{"compound": "nickel nitrate", "space_group": "Pa-3, No. 205", "system": "temperature: 300", "method": "Boltzmann equation in the hybrid HSE06", "mean width of the phonons, as a share of their frequency, at 300 K by the Boltzmann equation in HSE06 [%]": 4.41, "share of the lattice thermal conductivity that is tunnelling between modes at 300 K by the Boltzmann equation in HSE06 [%]": 22.79}
{"compound": "gadolinium pyrosilicate", "space_group": "C2/m, No. 12", "system": "temperature: 300", "method": "Boltzmann equation in the hybrid HSE06", "mean width of the phonons, as a share of their frequency, at 300 K by the Boltzmann equation in HSE06 [%]": 1.89, "share of the lattice thermal conductivity that is tunnelling between modes at 300 K by the Boltzmann equation in HSE06 [%]": 3.46}
{"compound": "CuMg5O6", "space_group": "C2/m", "method": "Boltzmann equation in the hybrid HSE06", "mean width of the phonons, as a share of their frequency, at 300 K by the Boltzmann equation in HSE06 [%]": 1.43}
{"compound": "K3VO4", "space_group": "Pnma", "system": "temperature: 300", "method": "Boltzmann equation in the hybrid HSE06", "mean width of the phonons, as a share of their frequency, at 300 K by the Boltzmann equation in HSE06 [%]": 19.04}